formula	system	theory	remark	shortest bond from adsorbate Cl to surface Rh [Å]
adsorbed Cl on F-precovered (15.2 nm⁻²) Si-terminated RhSi(011) of MnP type (cell axes ordered b < a < c)	periodic surface cell of 1.58 square nanometres	rev-vdW-DF2	the surface itself rearranges; the layer rearranges into a lower form than its reference; an adsorbed state may be short-lived; the layer has a lower arrangement that the search missed; may include a further rebuilding of the surface; the layer is metastable	2.36